When the (0001) surface plane of Al₄Zr₅ (P6₃/mcm) (top layer a half-occupied layer of Zr₂Al, then Zr₃Al₃) is calculated with r²SCAN, the outward relaxation of surface Zr atoms relative to the slab center is -0.12 Å and the outward relaxation of surface Al atoms relative to the slab center is -0.06 Å.
We ran r2SCAN with HSE06 band edges on Mg on Sc's site in Sr6Sc2Al4O15 (C2) and found that its number of unpaired electrons (q = +1) is 0.00, its number of unpaired electrons (q = 0) is 1 and its number of unpaired electrons (q = -1) is 0.00.
When Li_Hg in HgTe₄Zn₃ (Pmn2₁) (defect formation energy minimized over growth conditions) is calculated with r2SCAN+rVV10 with HSE06 band edges, the defect formation energy at mid-gap is -0.12 eV.
We ran DD-RSH-CAM on Sn_In in In₄O₉Sc₂ (P3̄c1) (4d (1/3, 2/3, z) with z = 0.31) and found that its (+1/0) thermodynamic transition level above the valence band edge is 5.03 eV and its (+1/0) thermodynamic transition level below the conduction band edge is 0.02 eV.
We ran r2SCAN+rVV10 with HSE06 band edges on MoSSe (P3̄m1) (remark: only lower bounds) and found that its p-type Fermi-level pinning energy relative to the valence band maximum is -2.18 eV and its depth of the n-type pinning level below EC is -0.91 eV.
When Va_Sb in lapieite (CuNiS₃Sb) is calculated with r2SCAN with HSE06 band edges, the (+1/-1) thermodynamic transition level above the valence band edge is 0.38 eV, the (+1/-1) thermodynamic transition level below the conduction band edge is 1.04 eV, the (-1/-2) thermodynamic transition level above the valence band edge is 0.68 eV, the (-1/-2) thermodynamic transition level below the conduction band edge is 0.74 eV, the (-2/-3) thermodynamic transition level above the valence band edge is 1.11 eV and the (-2/-3) thermodynamic transition level below the conduction band edge is 0.31 eV.
We ran r2SCAN with HSE06 band edges on Sb_Ge in CuDy₃GeSe₇ (P6₃) (remark: 4f levels left out) and found that its (+1/0) thermodynamic transition level above the valence band edge is 1.14 eV, its (+1/0) thermodynamic transition level below the conduction band edge is 0.89 eV, its (0/-1) thermodynamic transition level above the valence band edge is 1.34 eV and its (0/-1) thermodynamic transition level below the conduction band edge is 0.69 eV.
We ran r2SCAN+rVV10 on the (010) surface of V2Se9 (C2/c) (ending in 3 Se over 2 Se, from the bulk band edges) and found that its E_vac − E_CBM is 4.29 eV.
When the P_N–Ca_Ga complex in GaN is calculated with HSE06 (remark: Ca_Ga–P_N can rearrange into a lower defect), the metastable (+4/+3) thermodynamic transition level above the valence band edge is 0.47 eV, the metastable (+4/+3) thermodynamic transition level below the conduction band edge is 2.72 eV, the metastable (+3/+2) thermodynamic transition level above the valence band edge is 0.51 eV, the metastable (+3/+2) thermodynamic transition level below the conduction band edge is 2.68 eV, the metastable (+2/+1) thermodynamic transition level above the valence band edge is 0.17 eV and the metastable (+2/+1) thermodynamic transition level below the conduction band edge is 3.03 eV.
We ran r2SCAN on a learned potential's paths on Cu migration by the vacancy mechanism in Cu2O (Pn-3m) (charge: 1, path: the easiest) and found that its E_mig is 0.36 eV.
We ran HSE06 on Be on Ga's site next to Ga on Sb's site in zinc-blende GaSb (F-43m) (remark: Ga_Sb(0) may not be converged) and found that its binding energy Eb for (Be_Ga–Ga_Sb)⁻¹ formed from Be_Ga⁻¹ + Ga_Sb⁰ (positive means attraction) is 0.14 eV.
When Va_O⁰ in BMnO₃ (C2/c) (Wyckoff position 8f (0.15, 0.09, 0.27), in the O-rich limit) is calculated with r2SCAN+U, the formation energy is 3.23 eV.
When Va_H in C₁₀H₁₈N₂O₈Zn (P2₁/c) (4e site (0.16, 0.24, 0.94), in equilibrium with the decomposition products of the host) is calculated with r2SCAN+rVV10 with HSE06 band edges, the formation energy at the VBM for charge state +1 is 1.20 eV, the formation energy at the VBM for charge state 0 is 1.79 eV and the formation energy at the VBM for charge state -1 is 4.93 eV.
When Zn_V in alpha-O₇V₂Zn₂ is calculated with HSE06, the (-1/-2) thermodynamic transition level above the valence band edge is 2.40 eV, the (-1/-2) thermodynamic transition level below the conduction band edge is 1.63 eV, the (-2/-3) thermodynamic transition level above the valence band edge is 2.83 eV and the (-2/-3) thermodynamic transition level below the conduction band edge is 1.21 eV.
When Coᵢ in AlN (defect formation energy minimized over growth conditions) is calculated with r2SCAN with HSE06 band edges (remark: further charges may be stable), the formation energy at the VBM for charge state +3 is 0.09 eV, the formation energy at the VBM for charge state +2 is 0.85 eV, the formation energy at the VBM for charge state +1 is 2.27 eV, the formation energy at the VBM for charge state 0 is 6.43 eV, the formation energy at the VBM for charge state -1 is 11.09 eV and the formation energy at the VBM for charge state -2 is 17.17 eV.
When the (0 1 2) surface plane of AsSbSe₃ (P2₁/m) (top layer a half-occupied layer of Se, then As, from the bulk band edges) is calculated with HSE06, the E_vac − E_CBM is 5.08 eV.
When the (001) surface of Y2IrGe2 (C2/m) (ending in YGe over YIr) is calculated with r²SCAN, the outward relaxation of surface Y atoms relative to the slab center is -0.01 Å and the outward relaxation of surface Ge atoms relative to the slab center is -0.02 Å.
We ran r²SCAN on the (1 0 3) surface plane of Au₂Ge₂Th (I4/mmm) (top layer Au, then Ge) and found that its direction-averaged surface stress (tensile positive) is 2.7 N/m.
When the (1 0 0) surface plane of AlO₄V (C2/m) (top layer O, then V) is calculated with r²SCAN, the specific surface energy is 0.87 J/m^2.
When Li on Zn's site in Mg2ZnTe3 (Cc) is calculated with r2SCAN+rVV10 with HSE06 band edges (remark: further charges may be stable), the (0/-1) thermodynamic transition level above the valence band edge is 0.46 eV and the (0/-1) thermodynamic transition level below the conduction band edge is 2.47 eV.
When Ba₂O₈Sn₃ (C2/m) is calculated with r²SCAN, the energy above the convex hull is 46 meV per atom, the cohesive energy (E_coh) is 5.09 eV atom⁻¹, the calculated density is 5.98 g cm⁻³ and the SOC-corrected formation energy is -2.275 eV atom⁻¹.
We ran r2SCAN+rVV10 with HSE06 band edges on Teᵢ in Cd₇MgTe₈ (F4̄3m) (defect formation energy minimized over growth conditions) and found that its formation energy at the VBM for charge state +2 is 1.31 eV, its formation energy at the VBM for charge state +1 is 1.50 eV and its formation energy at the VBM for charge state 0 is 1.89 eV.
When Va_Ru⁰ in O₇Ru₂Sr₃ (Ccce) (under ruthenium-rich conditions) is calculated with r²SCAN, the formation energy is 1.40 eV.
When the (1 0 0) surface plane of AlVW₂ (Ama2) (top layer a half-occupied layer of W, then VWAl) is calculated with r²SCAN, the direction-averaged surface stress (tensile positive) is 0.9 N/m.
We ran r2SCAN with HSE06 band edges on Y_Ba in AlBa₃F₉ (Pnma) (Wyckoff position 4c at (0.17, 0.25, 0.54), growth conditions giving the defect its lowest formation energy) (remark: further charges may be stable) and found that its formation energy at the VBM for charge state +1 is -5.63 eV, its formation energy at the VBM for charge state 0 is 2.41 eV, its formation energy at the VBM for charge state -1 is 10.44 eV, its formation energy at the VBM for charge state -2 is 18.81 eV and its formation energy at the VBM for charge state -3 is 27.51 eV.
We ran r²SCAN on the (0 1 1) surface plane of AsSc₃Se₂ (Immm) (top layer a half-occupied layer of Sc, then Se, Sc and As) and found that its work function φ is 2.36 eV.
When Va_Ga in Ga₄In₁₂Ir₂O₁₅ (Pnn2) (Wyckoff site 4c, atomic coordinates 0.22, 0.75, 0.49) is calculated with r2SCAN with HSE06 band edges (remark: further charges may be stable; By its imaginary polar vibration the perfect crystal would distort at 0 K, and these numbers are for the undistorted form), the number of unpaired electrons (q = -1) is 0.00, the number of unpaired electrons (q = -2) is 1 and the number of unpaired electrons (q = -3) is 0.00.
When N vacancy in LiN3 (C2/m) (site 2d at 0 0.5 0.5) is calculated with r2SCAN with HSE06 band edges, the (+1/0) thermodynamic transition level above the valence band edge is 3.39 eV, the (+1/0) thermodynamic transition level below the conduction band edge is 1.63 eV, the (0/-1) thermodynamic transition level above the valence band edge is 4.31 eV and the (0/-1) thermodynamic transition level below the conduction band edge is 0.71 eV.
We ran r²SCAN on the (001) surface of BiCuW2O8 (P-1) (ending in half a plane of Bi over O) and found that its specific surface energy is 0.53 J/m^2.
When Be_Cu in BeCu₂S₄Sn (I4̄2m) is calculated with HSE06, the (+1/0) thermodynamic transition level above the valence band edge is 1.13 eV and the (+1/0) thermodynamic transition level below the conduction band edge is 0.03 eV.
We ran r2SCAN+rVV10 on the (1 0 0) surface plane of Ba₂CaIn₂P₄ (C2/m) (top layer P, then In) and found that its outward relaxation of surface P atoms relative to the slab center is -0.01 Å.
When CuGaHg₂S₄ (I4̄) is calculated with r²SCAN, the NN Cu–S separation is 2.29 Å, the NN Ga–S separation is 2.30 Å and the NN Hg–S separation is 2.57 Å.